{"compound": "perovskite potassium trifluoronickelate", "system": "u change: 4.0", "method": "RPA", "coupling between nearest neighbours by the RPA (positive if antiferromagnetic) [meV]": 8.33}